DFT results

| compound | space group | case | theory | energy relative to the unstrained cell [meV/atom] | uniaxial stress, positive in tension [GPa] |
|---|---|---|---|---|---|
| Mg1 N2 Sn1 | I-42d | -1% [100] uniaxial strain | DFT (PBEsol) | 0.394 | -0.808 |
| Ag1 K2 Sb1 | Cmcm | -1.5% [100] uniaxial strain | PET-OMat-S+D3(BJ) (machine-learned potential) | 0.910 | -0.604 |